Calculated properties

The reaction AlMe2(OiPr) → AlC4H10O* + CH3* (AlMe2(OiPr) = isopropoxodimethylaluminium) at a full inhibitor layer of aniline (bound by aniline → C6H6N* + ½ H2; 2.0 per nm²), less one molecule per cell, on bare W(110) (1.48 nm² cell) was studied in r2SCAN+rVV10 (remark: not checked against measurements), where its adsorbed-product state energy with respect to the isolated reactants equals -3.16 eV.
Within r2SCAN+rVV10//rev-vdW-DF2, hydrogen transfer from adsorbed CHCHCHCHCH to the Si-terminated (10-11) surface of hexagonal MoSi2 to form adsorbed CHCHCHCCH (remark: not checked against measurements) is found to have a reaction energy E_rxn, non-interacting separate adsorbates of -0.30 eV.
Ta(NH)F3(ads) → TaNF3(ads) + H(ads) on ε-TaN(10-11) (N termination) was studied in RPBE//rev-vdW-DF2 (remark: this method puts whole depositions too far uphill), where its reaction energy E_rxn, non-interacting separate adsorbates equals -0.44 eV.
the reaction Ti(N(CH3)2)2Cl* + AlH(CH3)2Cl* → Ti(N(CH3)2)2(CH3)Cl* + AlH(CH3)Cl* on Al-terminated Al3Ti(110) was studied in rev-vdW-DF2 (remark: this method puts whole depositions too far uphill), where its reaction energy E_rxn, non-interacting separate adsorbates equals 0.01 eV.
Al(CH3)2Cl* + Ti(CH3)Cl3* -> Al(CH3)2Cl2* + Ti(CH3)Cl2* on γ-TiAl(110) with Al termination was studied in optB88-vdW//rev-vdW-DF2 (remark: this method puts whole depositions too far uphill), where its reaction energy E_rxn, non-interacting separate adsorbates equals 0.37 eV.
cyclo[CCCH2CH2CCH(O)CH2CH2](ads) + O(ads) → cyclo[CCCH2CH2CH(O)CCHCH2](ads) + OH(ads) on Ir(211) was studied in optB88-vdW//rev-vdW-DF2 (remark: not checked against measurements), where its reaction energy E_rxn, non-interacting separate adsorbates equals -0.27 eV.
Within RPBE//rev-vdW-DF2, MoO(OH)I2* + H* -> MoOI2* + H2O* on Mo (111) (remark: this method puts whole depositions too far uphill; a bond is so stretched that an adsorbate may be little more than its pieces) is found to have a reaction energy E_rxn, non-interacting separate adsorbates of 1.00 eV.
The reaction O-H* + Ru(tmm)(CO)3 → O-Ru(CO)3(tmm·H)* (Ru(tmm)(CO)3 = tricarbonyl(trimethylenemethane)ruthenium) at a full inhibitor layer of butanethiol (bound by BuSH + OH* → C4H9S* + H2O; 5.2 per nm²), less one molecule per cell, on amorphous InGaZnO4 with 6.9×10¹⁴ OH/cm² (1.16 nm² supercell) was studied in r2SCAN+rVV10 (remark: not checked against measurements; one patch of a glass that a learned potential made; the slab has a lower form), where its adsorbed-product state energy with respect to the isolated reactants equals 1.92 eV.
Within RPBE//r2SCAN+rVV10, the reaction C6H15O3Si* + H2 → Si(nPr)(OMe)3 + H* at a full inhibitor layer of trimethoxy(propyl)silane (bound by Si(nPr)(OMe)3 → SiC6H15O3* + ½ H2; 1.9 per nm²) on clean (0001) facet of Ru (1.57 nm² supercell) (remark: r2SCAN+rVV10 missed its lab check on layers' densities and losses; the reference surface relaxed to a lower form) is found to have an adsorbed-product state energy with respect to the isolated reactants of -0.81 eV, an overall reaction energy, separated reactants to separated products of -2.16 eV and a desorption energy of the gaseous by-product of -1.35 eV.
Within ωB97M-V//r2SCAN+rVV10, the reaction O-Hf(C5H5)(NMe2)2* + OH → O-Hf(C5H5)(NMe2)(NMeCH2)* + H2O (hydrogen abstraction by a radical; following O-H* + HfCp(NMe2)3 → O-Hf(C5H5)(NMe2)2* + HNMe2; the grafted Hf is bonded to one O of the surface) on alpha-cristobalite SiO2 (101) surface, single silanol coverage 4.9 /nm² (1.63 nm² surface cell) (remark: not checked against measurements) is found to have a reaction energy ΔE, separated reactants → separated products of -1.17 eV and a reaction energy ΔE, separated reactants → separated products, at the most favorable site found of -1.20 eV.
Within RPBE//r2SCAN+rVV10, the reaction SiH3* + H* → SiH2* + H2(g) (elimination from an adsorbed fragment; the group's H leaves with the other site's H) at the two atoms of one dimer (Si-SiH3 and Si-H) on otherwise hydrogen-covered silicon (001)-(2×1) surface (2.36 nm² surface cell) (remark: not checked against measurements) is found to have a reaction energy including product desorption, at the best site found of 1.20 eV.
Within RPBE//rev-vdW-DF2, the surface reaction Co(CH2CHCH2)(CO)(ads) → Co(CO)(ads) + CH2CHCH2(ads) on Co/Si-terminated CoSi(100) with preadsorbed Si at a coverage of 12.8 nm⁻² (surface cell area 1.17 nm²) (remark: this method puts whole depositions too far uphill; the surface itself rearranges) is found to have a reaction energy E_rxn, non-interacting separate adsorbates of -0.44 eV.